ScZrCN (R3m)
functional: r2SCAN
formation energy: -1.48 eV/atom

BaEr2PtO5 (Pnma)
functional: r2SCAN
formation energy: -2.98 eV/atom

B4Ta3 (Immm)
functional: r2SCAN
formation energy: -0.83 eV/atom

Al2BeSe4 (Pmn21)
functional: r2SCAN+rVV10
formation energy: -0.98 eV/atom

Ga7InSe11 (P1)
functional: r2SCAN+rVV10
formation energy: -0.66 eV/atom

BBe3CuS5 (C2221)
functional: r2SCAN
formation energy: -0.90 eV/atom

La2Nb12O37W3 (C2/m)
functional: r2SCAN
formation energy: -2.80 eV/atom

CdMgP2Zn (P3m1)
functional: r2SCAN+rVV10
formation energy: -0.39 eV/atom

Se2Te4Zr3 (C2/m)
functional: r2SCAN+D4
formation energy: -1.23 eV/atom

Al8Ba15Bi8O48Sr (R3m)
functional: r2SCAN
formation energy: -2.36 eV/atom

Hf2MgN3 (P63/mmc)
functional: r2SCAN
formation energy: -1.61 eV/atom

O31Ti16 (Amm2)
functional: r2SCAN+U
formation energy: -3.24 eV/atom

Li2Si (R-3m)
functional: r2SCAN
formation energy: -0.23 eV/atom

H4NiSc3 (P4/mmm)
functional: r2SCAN
formation energy: -0.64 eV/atom

KMo2Se6V (P-62m)
functional: r2SCAN
formation energy: -0.92 eV/atom

As3KSi3 (Pmn21)
functional: r2SCAN+rVV10
formation energy: -0.29 eV/atom

NaPd3H4 (Pbam)
functional: r2SCAN
formation energy: -0.17 eV/atom

Be2Ge3O8 (C2/m)
functional: r2SCAN
formation energy: -2.16 eV/atom

Br4Ge (I-43m)
functional: r2SCAN+rVV10
formation energy: -0.63 eV/atom

NiPb2Pt (P-3m1)
functional: r2SCAN
formation energy: -0.14 eV/atom

Ca2O3Sc (Immm)
functional: r2SCAN
formation energy: -3.13 eV/atom

RuSi2Zr (Cmcm)
functional: r2SCAN
formation energy: -0.73 eV/atom

AlBe16Li3Pd4 (P-43m)
functional: r2SCAN
formation energy: -0.34 eV/atom

KNbS2 (P21/m)
functional: r2SCAN+rVV10
formation energy: -1.37 eV/atom